First-principles data

The point defect Pt_Pd (site 1 of 2) in In1 Pd2 in Pnma (1 in 16) was studied in DFT-PBEsol, where its electronic density of states near the Fermi level (within about 0.4 eV) equals 0.391 states/eV per atom.
Within DFT-r2SCAN, Ag1 Cu3 O4 in Fmmm is found to have an electronic density of states near the Fermi level (within about 0.4 eV) of 0.499 states/eV per atom, an isotropic shear modulus μ (Hill approximation) of 19.30 GPa, a Hill Young's modulus EH of 55.53 GPa, a mixing energy relative to AgO and CuO in the P42/mmc structure of -12.35 meV atom⁻¹, a ν (Hill average) of 0.438 and a polycrystalline longitudinal sound velocity of 5.223 km/s.
The point defect Co_Fe (next to 4 Fe and 8 Ni) in Fe6 Mn1 Ni2 Pt1 in P4mm (16.7% Co) was studied in DFT-HSE06, where its electronic density of states near the Fermi level (within about 0.4 eV) equals 0.425 states/eV per atom, its spin polarization near EF equals -46.74 %, its net spin magnetization integrated over the cell equals 23.95 μB and its largest on-site spin moment equals 3.990 μB.
Within DFT-r2SCAN, a neutral Pt-on-Al antisite in SrPtAl2 in R-3m (32-atom cell) is found to have an electronic density of states near the Fermi level (within about 0.4 eV) of 0.481 states/eV per atom.
The point defect Mn_Sc in Bi1 Ru1 Sc2 in P4/mmm (1 in 16) was studied in DFT-r2SCAN, where its electronic density of states near the Fermi level (within about 0.4 eV) equals 0.329 states/eV per atom, its spin polarization near EF equals 2.60 %, its net spin magnetization integrated over the cell equals 4.771 μB and its largest on-site spin moment equals 4.243 μB.
The point defect Ga_Ge in Au1 Ca1 Ge1 Y1 in F-43m (1 in 8) was studied in HISS, where its electronic density of states near the Fermi level (within about 0.4 eV) equals 0.222 states/eV per atom.
ordered TaW0.5Mo0.5 in F-43m was studied in r2SCAN+SOC, where its electronic density of states near the Fermi level (within about 0.4 eV) equals 0.729 states/eV per atom.
Within DFT-HSE06, a neutral Au vacancy (next to 2 Au, 6 Ni and 4 Sn) in Ni3Au2CuSn2 in Pm (32-atom cell) is found to have an electronic density of states near the Fermi level (within about 0.4 eV) of 0.379 states/eV per atom.
Sn6GeSi3 in P1 was studied in OFR2, where its electronic density of states near the Fermi level (within about 0.4 eV) equals 0.140 states/eV per atom.
Al1 Ga2 Sr2 in C2/m was studied in DFT-HSE06, where its electronic density of states near the Fermi level (within about 0.4 eV) equals 0.394 states/eV per atom.
Within MS0, Ca3PtGa3Sn2 in P31m is found to have an electronic density of states near the Fermi level (within about 0.4 eV) of 0.371 states/eV per atom.
Cd substituting for Nb (8-fold site) in Nb5Si3 in P63/mcm (1 in 20) was studied in r2SCAN+rVV10, where its electronic density of states near the Fermi level (within about 0.4 eV) equals 0.626 states/eV per atom.